First-principles data

CaGe (space group Cmcm) | DFT (r2SCAN) | electrons per atom (filled shells, Ge 4s): 1.6 | band centre from the Fermi level (filled shells, Ge 4s): -8.52 eV | electrons per atom (filled shells, Ge 4p): 3.6 | band centre from the Fermi level (filled shells, Ge 4p): -2.47 eV